formula	system	functional	remark	energy of the final state relative to the neutral passivated site alone and HF in the gas [eV]
SiO2 on Si(001) (model 3)	Si dangling bond (backed by three Si, a centre of the Pb family) near the interface, 0.9 Å into the Si from interface 1, total charge 0, reaction: Si-H + HF → Si-F + H2	HSE	one path at one site in one model; the products have a lower arrangement; not checked against measurements	-0.45